Si: silicon with 2 Pd and 1 H added, in charge state −1, structure 4ce40f by PBEsol => energy from the start 0.03 eV
HfO2: monoclinic HfO2 with 1 Ag, 1 C, 1 O and 1 H added, in charge state +2, structure be9ff1 by PBEsol => energy from the start -0.02 eV